Calculated properties

DFT (r2SCAN) gives rhombohedral CdTlSbTe (space group No. 160) a volume of 36.5 Å³/atom.
MACE-MPA-0 (machine-learned potential) gives Au2GeSb (space group R3m) a volume of 22.3 Å³/atom.